dried amorphous SiO2 substrate with exposed, strained silicon sites and 1.4 × 10¹⁴ free OH groups per cm², C atom (bonded to 3 H and N; one of 6 alike) of intact adsorbed HfCp(NMe2)3, θ = 0.69 nm⁻² by r²SCAN ΔSCF on r²SCAN+rVV10 geometries (remark: its lab check passed, but had no case like this; one small patch, and a learned potential made the glass; the surface is metastable, as it has a lower form; partly dissociated, with a bond stretched by over 18%) → core-level C 1s binding energy (from the vacuum level of the adsorbate-free surface, calibrated to one measured line) 291.59 eV
clean Mo(110) surface, C atom (bonded to H and 2 C, and to Mo of the surface; C-C 1.43 to 1.46 Å, C-surface Mo 2.21 Å; one of 3 alike) of intact adsorbed benzene, θ = 0.89 nm⁻² by r²SCAN ΔSCF on r²SCAN+rVV10 geometries (remark: its lab check passed, but had no case like this) → core-level C 1s binding energy (from the Fermi level, calibrated to one measured line) 283.96 eV
(2×2)-O/Ru(0001) (0.25 ML, hcp hollow), C atom (bonded to 3 H and Al; one of 2 alike) of intact adsorbed AlHMe2, θ = 0.99 nm⁻² by PBEsol ΔSCF on r²SCAN+rVV10 geometries (remark: its lab check passed, but had no case like this; partly dissociated, with a bond stretched by over 18%; at best metastable, as a reacted form is lower) → core-level C 1s binding energy (from the Fermi level, calibrated to one measured line) 282.68 eV
clean (110)-oriented NiAl surface, C atom (bonded to 3 H and N) of intact adsorbed HNEtMe, θ = 1.08 nm⁻² by PBEsol ΔSCF on r²SCAN+rVV10 geometries (remark: its lab check passed, but had no case like this; the hole is probably overscreened in this small cell) → core-level C 1s binding energy (from the Fermi level, calibrated to one measured line) 285.96 eV
(OH + H)/Si(100)-(2×1) (one pair per dimer, all OH on one side of the row), C atom (in C2H6Al; bonded to 3 H and Al; one of 2 alike) of reacted AlMe3 (split into C2H7AlO (with OH from the slab, on O) and CH3 (on Si)), θ = 0.85 nm⁻² by HSE06 ΔSCF on r²SCAN+rVV10 geometries (remark: its lab check passed, but had no case like this; other products may be lower) → core-level C 1s binding energy (from the vacuum level of the adsorbate-free surface, calibrated to one measured line) 288.05 eV
clean Cu(111) surface, C atom (bonded to O and Ru) of intact adsorbed tricarbonyl(1,3-cyclohexadiene)ruthenium, θ = 1.14 nm⁻² by PBEsol ΔSCF on r²SCAN+rVV10 geometries (remark: its lab check passed, but had no case like this; at best metastable, as a reacted form is lower) → core-level C 1s binding energy (from the Fermi level, calibrated to one measured line) 286.68 eV
clean Co(0001) surface, C atom (in C4H9S; bonded to 3 H and C) of reacted BuSH (split into C4H9S (on Co) and H (on Co)), θ = 1.19 nm⁻² by RPBE ΔSCF on r²SCAN+rVV10 geometries (remark: its lab check passed, but had no case like this; other products may be lower; the hole is probably overscreened in this small cell) → core-level C 1s binding energy (from the Fermi level, calibrated to one measured line) 284.60 eV
amorphous Al2O3 with 7.2 OH per nm², C atom (bonded to 3 H and Al) of intact adsorbed AlMeCl2, coverage 0.90 per nm² by HSE06 ΔSCF on r²SCAN+rVV10 geometries (remark: its lab check passed, but had no case like this; one small patch, and a learned potential made the glass; the surface is metastable, as it has a lower form) → core-level C 1s binding energy (from the vacuum level of the adsorbate-free surface, calibrated to one measured line) 288.78 eV